Calculations on Cd4Hg2SeS5 (P3m1) (+4.5% biaxial strain parallel to (11-20), zero out-of-plane strain) with GGA-PBEsol yield a mean nearest-neighbor separation of 2.608 Å, a smallest first-neighbour distance of mercury of 2.612 Å and a maximum first-shell bond length around mercury of 2.634 Å. Calculations on Fe2AlO4 (Imma) (on the lattice of V2AlO4) with r2SCAN meta-GGA yield a mean nearest-neighbor separation of 1.943 Å and a Fe-site bond distance averaged over the first neighbor shell of 2.024 Å. Calculations on ScGaO3 (R32) (in the ScInO3 lattice) with GGA-PBEsol yield a mean nearest-neighbor separation of 2.091 Å and an average of the 6 shortest interatomic distances from the Ga site of 2.121 Å. With GGA-PBEsol, we obtain for calcium chloride (Fm-3m) ([110]–[001] shear strain: +3.38%) a mean nearest-neighbor separation of 2.834 Å, a smallest first-neighbour distance of chlorine of 2.834 Å and a maximum first-shell bond length around chlorine of 2.904 Å. Calculations on Fe2PtPd (Pmmm) (in the Fe2PtNi lattice) with GGA-PBE yield a mean nearest-neighbor separation of 2.614 Å and an average of the 12 shortest interatomic distances from the Pd site of 2.620 Å. With DFT-LDA, we obtain for RbGaF4 (I-4m2) (in the CsGaF4 lattice) a mean nearest-neighbor separation of 1.967 Å and an average of the 8 shortest interatomic distances from the Rb site of 2.913 Å. With rVV10, we obtain for WZrS2Te2 (P-6m2) (+1.5% biaxial strain parallel to (0001), zero out-of-plane strain) a mean nearest-neighbor separation of 2.704 Å, a smallest first-neighbour distance of sulfur of 2.628 Å and a maximum first-shell bond length around sulfur of 2.628 Å. Calculations on ThP2 (P4/nmm) (in the ThAs2 lattice) with r2SCAN meta-GGA yield a mean nearest-neighbor separation of 2.959 Å and a P-site bond distance averaged over the first neighbor shell of 3.027 Å. Calculations on GaAlO3 (R32) ([11-20]–[1-100] shear strain: +4.5%) with GGA-PBEsol yield a mean nearest-neighbor separation of 1.877 Å, a smallest first-neighbour distance of oxygen of 1.845 Å and a maximum first-shell bond length around oxygen of 2.112 Å. With GGA-PBEsol, we obtain for GeSi5 (I-4m2) (-1.5% biaxial strain parallel to (110), zero out-of-plane strain) a mean nearest-neighbor separation of 2.342 Å, a smallest first-neighbour distance of germanium of 2.371 Å and a maximum first-shell bond length around germanium of 2.371 Å. With GGA-PBEsol, we obtain for orthorhombic lithium magnesium nitride (-4.5% biaxial strain parallel to (100), zero out-of-plane strain) a mean nearest-neighbor separation of 2.024 Å, a smallest first-neighbour distance of magnesium of 2.051 Å and a maximum first-shell bond length around magnesium of 2.131 Å. With GGA-PBE, we obtain for hexagonal BaVSe3 (P63/mmc) (+3% biaxial strain parallel to (0001), zero out-of-plane strain) a mean nearest-neighbor separation of 2.750 Å, a smallest first-neighbour distance of barium of 3.613 Å and a maximum first-shell bond length around barium of 3.681 Å. Calculations on ordered Hf0.25Zr0.5Ti0.25O2 (P-42m) (+1.5% biaxial strain parallel to (001), zero out-of-plane strain) with GGA-PBE yield a mean nearest-neighbor separation of 2.010 Å, a smallest first-neighbour distance of titanium of 1.877 Å and a maximum first-shell bond length around titanium of 1.877 Å. With GGA-PBEsol, we obtain for ordered BaZr0.5Ti0.5O3 (I4/mmm) (in the Sr2ZrTiO6 lattice) a mean nearest-neighbor separation of 2.122 Å and an average of the 12 shortest interatomic distances from the Ba site of 2.826 Å. With GGA-PBEsol, we obtain for ordered CdS0.2Se0.8 (R3m) (in the Hg5SSe4 lattice) a mean nearest-neighbor separation of 2.625 Å and an average of the 4 shortest interatomic distances from the Cd site of 2.640 Å. With PBE+D3(BJ), we obtain for 2H-SnS2 (P-3m1) (+1.5% shear strain between [11-20] and [1-100]) a mean nearest-neighbor separation of 2.572 Å, a smallest first-neighbour distance of sulfur of 2.572 Å and a maximum first-shell bond length around sulfur of 2.592 Å.